Simulation summary

Q: What does optB88-vdW//r²SCAN+rVV10 give for the reaction Ru(PhEt)(Et-chd·H)* + H2 → Ru(Et-chd·H)(H2)* + PhEt (with further changes of bonds) on β-Si3N4(0001) with 6.0 OH and 6.0 NH per nm², carrying the product of O-H* + Ru(PhEt)(Et-chd) → O-Ru(PhEt)(Et-chd·H)* (1.50 nm² cell) (remark: not checked against measurements; a lower path may exist; from a constrained structure, not a true saddle; the ligand could probably leave far faster unaided; the slab has a lower form)?
A: The ΔE‡ (from the adsorbed state) is 0.88 eV and the E_TS relative to the separated reactants is 0.75 eV.

Task: estimate the rev-vdW-DF2//r²SCAN+rVV10 result for the reaction C4H7O2* → C4H7O* + O* at a full inhibitor layer of butanoic acid (bound by nPrCOOH → C4H7O2* + ½ H2; 5.6 per nm²) on clean (100)-oriented TiN surface (1.78 nm² cell) (remark: r2SCAN+rVV10 missed its lab check on layers' densities and losses).
Answer: activation barrier 2.39 eV

Task: estimate the r²SCAN+rVV10 result for the reaction MoCl5 → MoCl4* + Cl* on Cu (110), bare (1.08 nm² cell) (remark: this method missed its lab check on barriers; the saddle may be that of another motion).
Answer: ΔE‡ (from the adsorbed state) 0.29 eV and E_TS relative to the separated reactants -4.92 eV

Q: What does rev-vdW-DF2//r²SCAN+rVV10 give for the reaction C6H15O3Si* → C6H14O3Si + H* at a full inhibitor layer of trimethoxy(propyl)silane (bound by Si(nPr)(OMe)3 → SiC6H15O3* + ½ H2; 1.8 per nm²) on Pt (111), bare (1.67 nm² cell) (remark: r2SCAN+rVV10 missed its lab check on layers' densities and losses)?
A: The activation barrier is 0.78 eV, the E_rxn, adsorbed final state is 0.38 eV, the reaction energy to the separated products is 1.70 eV and the by-product desorption energy is 1.32 eV.

Task: estimate the optB88-vdW//r²SCAN+rVV10 result for the reaction Mo(NMe2)3* + H2 → MoH(NMe2)2* + HNMe2 on amorphous WO3 with 4.1 OH per nm² (a model of tungsten's native oxide), carrying the product of O-H* + Mo(NMe2)4 → O-Mo(NMe2)3* + HNMe2 (1.46 nm² cell) (remark: not checked against measurements; one patch of a glass that a learned potential made; the precursor's own reaction is doubtful).
Answer: ΔE‡ (from the adsorbed state) 1.01 eV, E_TS relative to the separated reactants 0.91 eV, energy change of reaction from isolated reactants to adsorbed products -0.13 eV, net reaction energy with reactants and products at infinite separation 1.16 eV and by-product desorption energy 1.29 eV

Task: estimate the RPBE//r²SCAN+rVV10 result for the reaction Ru(C6H6)(chd) → C12H13Ru* + H* (by C-H scission; Ru(C6H6)(chd) = (benzene)(1,3-cyclohexadiene)ruthenium) on bare C54-TiSi2(001) (1.57 nm² cell) (remark: r2SCAN+rVV10 missed its lab check on barriers; a higher saddle may lie on the way; the adsorbed molecule has a nearly broken bond; the slab has a lower form).
Answer: ΔE‡ (from the adsorbed state) 0.32 eV

Task: estimate the rev-vdW-DF2//r²SCAN+rVV10 result for the reaction Mo(PhEt)(PhEt·H)* + H2 → Mo(PhEt·H)(H2)* + PhEt on a-Al₂O₃ at 7.2 OH nm⁻² with surface-bound O-Mo(PhEt)(PhEt·H)* from the bis(ethylbenzene)molybdenum + O-H* step that moves H onto a PhEt ring (2.22 nm² cell) (remark: not checked against measurements; a lower path may exist; one patch of a glass that a learned potential made; the slab has a lower form).
Answer: ΔE‡ (from the adsorbed state) 1.13 eV and E_TS relative to the separated reactants 1.07 eV

Q: What does rev-vdW-DF2//r²SCAN+rVV10 give for the reaction Si-H* + Hf(NEtMe)4 → Si-Hf(NEtMe)3* + HNEtMe (Hf(NEtMe)4 = tetrakis(ethylmethylamido)hafnium) on dimerized Si(100)-(2×1) slab bearing one NH₂ per dimer along one side of the row and one H per dimer along the other (1.18 nm² cell) (remark: r2SCAN+rVV10 missed its lab check on barriers; a lower path may exist; crowded by its periodic images)?
A: The ΔE‡ (from the adsorbed state) is 1.01 eV and the E_TS relative to the separated reactants is 0.16 eV.

Task: estimate the optB88-vdW//r²SCAN+rVV10 result for the reaction Ru(chd)(CO)3 → RuC9H8O3* (in which its C bonds to the surface's N; Ru(chd)(CO)3 = tricarbonyl(1,3-cyclohexadiene)ruthenium) on bare TaN(100) (cubic, distorted) (1.54 nm² cell) (remark: r2SCAN+rVV10 missed its lab check on barriers; a structure isn't fully relaxed; its electronic state is in doubt; the ideal slab's distortion is peculiar to this cell).
Answer: ΔE‡ (from the adsorbed state) 1.19 eV and E_TS relative to the separated reactants -1.71 eV

Q: What does rev-vdW-DF2//r²SCAN+rVV10 give for the reaction Ru(tmm)(CO)3 → C7H5O3Ru* + H* (by C-H scission; Ru(tmm)(CO)3 = tricarbonyl(trimethylenemethane)ruthenium) on Co(0001)-(1×1)-H with H in fcc sites (0.84 nm² cell) (remark: r2SCAN+rVV10 missed its lab check on barriers)?
A: The ΔE‡ (from the adsorbed state) is 2.29 eV and the E_TS relative to the separated reactants is 1.88 eV.

Task: estimate the r²SCAN+rVV10 result for the reaction CHO2* + H2 → HCOOH + H* at a full inhibitor layer of HCOOH (bound by HCOOH → CHO2* + ½ H2; 7.2 per nm²) on Mo (110), bare (1.54 nm² cell) (remark: this method missed its lab check on layers' densities and losses; a lower path may exist; the saddle may be that of another motion).
Answer: ΔE‡ (from the adsorbed state) 1.47 eV and E_TS relative to the separated reactants 1.36 eV

Task: estimate the ωB97M-V//r²SCAN+rVV10 result for the reaction O-H* + MoO2Cl2 → O-MoO2Cl* + HCl on hydroxylated rutile SnO2(110), with 4.7 terminal OH and 4.7 bridging OH per nm² (1.29 nm² cell) (remark: r2SCAN+rVV10 missed its lab check on barriers; sensitive to the slab's thickness).
Answer: ΔE‡ (from the adsorbed state) 0.79 eV and E_TS relative to the separated reactants -0.30 eV

Task: estimate the rev-vdW-DF2//r²SCAN+rVV10 result for the reaction Ru(chd)(CO)2* + H2 → RuH(CO)2(chd·H)* (and then RuC8H10O2 leaves to the gas) on a-HfO₂:OH (6.7 per nm²) with Ru(chd)(CO)₂* from the Ru(chd)(CO)₃ → Ru(chd)(CO)₂* + CO step (1.19 nm² cell) (remark: not checked against measurements; a higher saddle may lie on the way; a lower path may exist; one patch of a glass that a learned potential made).
Answer: ΔE‡ (from the adsorbed state) 0.73 eV and E_TS relative to the separated reactants 0.64 eV

Task: estimate the optB88-vdW//r²SCAN+rVV10 result for the reaction N-H* + Mo(PhEt)2 → N-Mo(PhEt)(PhEt·H)* (Mo(PhEt)2 = bis(ethylbenzene)molybdenum) on amorphous Si2N2O with 1.7 NH2, 3.4 OH and 3.4 NH per nm² (1.18 nm² cell) (remark: r2SCAN+rVV10 missed its lab check on barriers; a lower path may exist; crowded by its periodic images; its edge-sharing tetrahedra may be unusually reactive; one patch of a glass that a learned potential made; the slab has a lower form).
Answer: ΔE‡ (from the adsorbed state) 2.15 eV and E_TS relative to the separated reactants 1.01 eV

Task: estimate the r²SCAN+rVV10 result for the reaction HfCp(OMe)3 → Hf(C5H5)(OMe)2* + OMe* (HfCp(OMe)3 = (cyclopentadienyl)trimethoxohafnium) on amorphous RuO₂ film on Ru(0001) bearing 3.8 OH/nm² (model of the native oxide on Ru) (1.57 nm² cell) (remark: this method missed its lab check on barriers; includes a change of the surface's moments; includes a rearrangement of the surface; one patch of a glass that a learned potential made; the saddle may be that of another motion).
Answer: ΔE‡ (from the adsorbed state) 1.67 eV

Q: What does RPBE//r²SCAN+rVV10 give for the reaction C8H10N* + H2 → PhNMe2 + H* at a full inhibitor layer of N,N-dimethylaniline (bound by PhNMe2 → C8H10N* + ½ H2; 2.0 per nm²) on bare W(110) (1.48 nm² cell) (remark: r2SCAN+rVV10 missed its lab check on layers' densities and losses)?
A: The ΔE‡ (from the adsorbed state) is 0.71 eV, the E_TS relative to the separated reactants is 0.77 eV and the highest barrier measured from an on-path minimum is 1.75 eV.

Q: What does ωB97M-V//r²SCAN+rVV10 give for the reaction MoOCl3* + H2 → MoHCl3(OH)* on amorphous Ta₂O₅ with 4.7 OH per nm², carrying the product of O-H* + MoOCl₄ → O-MoOCl₃* + HCl (1.27 nm² cell) (remark: not checked against measurements; one patch of a glass that a learned potential made; the precursor's own reaction is doubtful; the slab has a lower form)?
A: The ΔE‡ (from the adsorbed state) is 2.10 eV, the E_TS relative to the separated reactants is 2.01 eV and the reaction energy to the adsorbed products relative to the separated reactants (annealed surface) is 0.42 eV.

Q: What does r²SCAN+rVV10 give for the reaction MeSO3H → O3SMe* + H* (by O-H scission; MeSO3H = methanesulfonic acid) on Ru (0001), bare (1.01 nm² cell) (remark: this method missed its lab check on barriers; a lower, reacted state exists)?
A: The ΔE‡ (from the adsorbed state) is 0.07 eV.

Task: estimate the RPBE//r²SCAN+rVV10 result for the reaction SiMe3(NMe2) → SiMe3* + NMe2* (SiMe3(NMe2) = (dimethylamino)trimethylsilane) on bare Rh(111) (0.99 nm² cell) (remark: r2SCAN+rVV10 missed its lab check on barriers; from a constrained structure, not a true saddle; its electronic state is in doubt; r2SCAN+rVV10's magnetism here may be an artefact).
Answer: ΔE‡ (from the adsorbed state) 0.13 eV and E_TS relative to the separated reactants 0.77 eV

Task: estimate the HSE06-D3(BJ)//r²SCAN+rVV10 result for the reaction [C6H6N]* + MoCl5 → Cl* + [C6H6N]MoCl4 at a full inhibitor layer of aniline (bound by aniline + OH* → C6H6N* + H2O; 4.9 per nm²), less one molecule per cell, on hydroxylated wurtzite ZnO(0001), with 5.6 bridging OH per nm² (1.44 nm² cell) (remark: not checked against measurements; from a constrained structure, not a true saddle; its electronic state is in doubt; the adsorbed precursor is ionized, so this holds only at about one per cell; the polar slab has an unscreened field; the reference layer relaxed to a lower form).
Answer: ΔE‡ (from the adsorbed state) 1.06 eV

Task: estimate the rev-vdW-DF2//r²SCAN+rVV10 result for the reaction Mo(NMe2)3* + H2 → MoH(NMe2)2* + HNMe2 on amorphous MoO3 with 4.1 OH per nm² (a model of molybdenum's native oxide), carrying the product of O-H* + Mo(NMe2)4 → O-Mo(NMe2)3* + HNMe2 (1.46 nm² cell) (remark: not checked against measurements; a spin crossing wasn't calculated; includes a rearrangement of the surface; its electronic state is in doubt; one patch of a glass that a learned potential made; the precursor's own reaction is doubtful).
Answer: ΔE‡ (from the adsorbed state) 0.98 eV

Q: What does HSE06-D3(BJ)//r²SCAN+rVV10 give for the reaction O-H* + NiCp2 → O-Ni(C5H5)* + CpH (NiCp2 = bis(cyclopentadienyl)nickel) on amorphous SiO2 with 4.1 OH per nm² (1.45 nm² cell) (remark: r2SCAN+rVV10 missed its lab check on barriers; one patch of a glass that a learned potential made; the adsorbed and transition states count from slightly different forms of the surface; the reference surface relaxed to a lower form; the slab has a lower form)?
A: The ΔE‡ (from the adsorbed state) is 1.08 eV.

Task: estimate the HSE06-D3(BJ)//r²SCAN+rVV10 result for the reaction Ru(acac)2(CO)2 → RuC12H14O6* (in which the surface's O-H bond parts; Ru(acac)2(CO)2 = bis(acetylacetonato)dicarbonylruthenium) on OH-covered wurtzite CoO(0001) (5.7 bridging OH/nm²) as a model for the native oxide on Co (1.40 nm² cell) (remark: r2SCAN+rVV10 missed its lab check on barriers; a lower, reacted state exists).
Answer: ΔE‡ (from the adsorbed state) 1.03 eV

Q: What does HSE06-D3(BJ)//r²SCAN+rVV10 give for the reaction Ru(EtCp)* + H2 → RuH(EtCp)* + H* (with that H on an atom that held the fragment) on Cu2O(100) with 5.6 bridging OH per nm² (a model of copper's native oxide), carrying the product of O-H* + Ru(EtCp)(dmpd) → O-Ru(EtCp)* + Hdmpd (1.43 nm² cell) (remark: not checked against measurements; its electronic state is in doubt; the precursor's own reaction is doubtful)?
A: The ΔE‡ (from the adsorbed state) is 0.86 eV.